Calculated properties

formula; space group; system; method; result
tetragonal zinc chromite; #141; +1.5% (001) biaxial strain; PBEsol; "m_h* (harmonic average over directions) 2.398 m₀; largest single-site spin moment (m_max) 2.699 μB; strain energy per atom 3.393 meV atom⁻¹; average of the two in-plane principal stresses (tension taken as positive) 3.797 GPa"
rhombohedral Al4In3P3As4; #160; +0.8% (0001) biaxial strain; PBEsol; "m_h* (harmonic average over directions) 0.223 m₀; strain energy per atom 1.364 meV atom⁻¹; average of the two in-plane principal stresses (tension taken as positive) 1.148 GPa"